Simulation summary

Compound & Space group & Case & Method & Result \\
\hline
tetragonal Hf1 Rh5 Y4(110) surface & P4/mmm, no. 123 & slab thickness = 9.4 Å & r²SCAN+D3(BJ) & work function 3.64 eV \\
rhombohedral As5 B1 Ga2 In2 & R3m, no. 160 & - & LDA & DOS within ~0.2 eV of EF 0.039 states/eV per atom \\